cubic Y2O3 (Ia-3), Fe migration by the vacancy mechanism, path: the lowest for long-range travel, on Y's site, paired with a vacancy of Y, charge -3
functional: r2SCAN
remark: a rival form or path lies close; not checked against measurements
volume of migration, defined as +∂E_m/∂p: -3.0 Å³

zircon-type hafnium silicate, diffusion of interstitial As, path: the lowest for long-range travel, charge +3
functional: PBEsol
remark: a rival form or path lies close; not checked against measurements
volume of migration, defined as +∂E_m/∂p: -1.6 Å³
rate of change of the diffusion barrier with equibiaxial tensile strain in the (001) plane: 94 meV/%
lower limit over orientations of the slope of hopping barrier versus tensile strain, uniaxial loading along [100]: 36 meV/%
max. dE_m/dε over orientations (uniaxial stress ∥ [100], tensile ε > 0): 52 meV/%

zinc-blende InP (F-43m), Pd migration by the interstitial mechanism, path: the lowest for long-range travel, charge 0
functional: r2SCAN
remark: this method missed its lab check
volume of migration, defined as +∂E_m/∂p: 0.5 Å³
strain derivative of the migration barrier for biaxial strain in the (001) plane (tensile positive), minimum over orientations: -4 meV/%
highest slope of migration energy vs. tensile biaxial strain in the (001) plane among hop orientations: -1 meV/%
lower limit over orientations of the slope of hopping barrier versus tensile strain, uniaxial loading along [110]: -22 meV/%
max. dE_m/dε over orientations (uniaxial stress ∥ [110], tensile ε > 0): 18 meV/%

boron nitride (F-43m), diffusion of interstitial Si, path: the lowest for long-range travel, charge +2
functional: r2SCAN
remark: a rival form or path lies close; not checked against measurements
volume of migration, defined as +∂E_m/∂p: -1.6 Å³
strain derivative of the migration barrier for biaxial strain in the (001) plane (tensile positive), minimum over orientations: -4 meV/%
highest slope of migration energy vs. tensile biaxial strain in the (001) plane among hop orientations: 164 meV/%
lower limit over orientations of the slope of hopping barrier versus tensile strain, uniaxial loading along [110]: -101 meV/%
max. dE_m/dε over orientations (uniaxial stress ∥ [110], tensile ε > 0): 173 meV/%